Calculated properties

| Crystal | Symmetry | Method | Result |
|---|---|---|---|
| LuAgSi | P-62m | r2SCAN | optical dielectric constant (real part, 633 nm) 7.9; imaginary part of the dielectric constant at a wavelength of 633 nm 18 |
| Cd1 K1 Li1 O2 | C2/m | HSE06 | computed minimum vertical gap between the valence and conduction bands 2.66 eV; computed E_gap with SO coupling 2.62 eV |
| Ca1 Co1 La2 Mg1 | P4/mmm | r2SCAN | formation energy 0.0 eV per atom |
| Ba2 Ga1 La1 Se5 | Cmc2₁ | r2SCAN+SOC | valence-band spin splitting 0.00 meV; spin-splitting coefficient αVB 0.09 eV Å; SOC-induced conduction-band spin splitting 0.00 meV; k-linear conduction-band spin-splitting coefficient 0.08 eV Å |
| Al3 Ir4 Mn1 | I4/mmm | r2SCAN | computed bandgap energy 0.0 eV |
| Sr2AgRuO6 | R3 | r2SCAN | Ag 4d orbital occupancy per atom 9.3; occupied Ag 4d band center relative to the valence band maximum -3.57 eV; Ru 4d orbital occupancy per atom 5.5; occupied Ru 4d band center relative to the valence band maximum -4.74 eV; O 2p orbital occupancy per atom 5.0; occupied O 2p band center relative to the valence band maximum -2.85 eV |
| LiCmSe₂ | I4₁/amd | r2SCAN | abs(ms) on Cm (SOC) 6.57 μ_B |
| In2 Si1 Te1 | I4̄2d | r2SCAN+SOC | valence-band spin-orbit splitting ΔSO 0.40 eV; valence-band spin splitting 0.00 meV; spin-splitting coefficient αVB 0.20 eV Å; SOC-induced conduction-band spin splitting 0.00 meV; k-linear conduction-band spin-splitting coefficient 0.20 eV Å |
| phosphophyllite (Zn₂Fe(PO₄)₂·4H₂O) | - | r2SCAN+U shifted to the HSE06 gap | photon energy hν at the 1 per micron onset of direct absorption 6.12 eV; computed optical absorption onset relative to Eg 2.45 eV; photon energy hν at the 10 per micron onset of direct absorption 6.76 eV; α at 589 nm (direct transitions only) 0.00 per μm; ideal solar conversion efficiency of a 0.5 micron thick PV cell without phonon-assisted absorption 0.0 % |
| SrPdUO6 | P-31c | r2SCAN shifted to the HSE06 gap | no(589 nm) 2.40; refractive index n in the crystallographic c direction at λ = 589 nm 2.11 |
| Gd3 Lu5 O12 | P1 | HSE06 | computed minimum vertical gap between the valence and conduction bands 5.14 eV |
| Ca1 Cu4 La2 Si4 | Immm | r2SCAN | average Bader volume of Ca 13.9 Å3; average Bader volume of La 21.5 Å3; average Bader volume of Cu 16.7 Å3; average Bader volume of Si 21.5 Å3 |
| O4 Pd1 Ru1 | P2₁/c | r2SCAN | average Bader volume of Pd 11.1 Å3; average Bader volume of Ru 10.4 Å3; average Bader volume of O 10.5 Å3 |
| Ca5ScZn6 | Cmmm | r2SCAN | position of the reflectivity dip 580 nm; reflectivity at the dip 48 % |
| Ca1 Cd1 Pd1 | Pnma | r2SCAN | magnitude of CQ(Pd) 86.1 MHz; maximum palladium nuclear quadrupole resonance (NQR) frequency 23.3 MHz; electric field gradient Vzz at Cd -4.32 ×10²¹ V/m²; Cd-site field-gradient asymmetry parameter 0.04 |
| FeNb4S8 | C2/m | r2SCAN+rVV10 | electric field gradient Vzz at Fe 11.6 ×10²¹ V/m²; Fe-site field-gradient asymmetry parameter 0.17 |
| In1 La3 Pt1 | C2/m | r2SCAN | Fermi-level DOS including spin-orbit effects 0.85 per eV per atom |
| O12 Sc6 V1 | R3̄ | r2SCAN | maximum ρλ over the transport axes 55.6 ×10⁻¹⁶ Ω m²; current spin polarisation P -96 % |
| Ac1 Cs1 I6 Tl2 | R3 | r2SCAN+rVV10 | NN Ac–I separation 3.26 angstrom; NN Tl–I separation 3.41 angstrom; NN Cs–I separation 3.74 angstrom |
| C24H38Si2 | P-1 | r2SCAN+rVV10 shifted to the HSE06 gap | photon energy hν at the 1 per micron onset of direct absorption 3.65 eV; computed optical absorption onset relative to Eg 0.00 eV; photon energy hν at the 10 per micron onset of direct absorption 3.65 eV; α at 589 nm (direct transitions only) 0.00 per μm; ideal solar conversion efficiency of a 0.5 micron thick PV cell without phonon-assisted absorption 0.6 % |
| Np1 Rb2 Sc1 Te4 | P2/m | r2SCAN+rVV10 | magnitude of the Np spin magnetic moment with spin-orbit coupling 3.67 μ_B |
| Cu3 O6 P1 | Cmc2₁ | r2SCAN | volume per atom 12 Å³/atom |
| Mo2 Ni1 P3 | C2/m | r2SCAN | imaginary dielectric function ε2 (interband only) at 3 eV 15; imaginary dielectric function ε2 (interband only) at 5 eV 13 |
| Si4 Ta3 Zr2 | P2₁/c | r2SCAN | Zr 4d PDOS at EF (states/eV/Zr atom) 0.41; Ta 5d PDOS at EF (states/eV/Ta atom) 0.45; Si 3p PDOS at EF (states/eV/Si atom) 0.075 |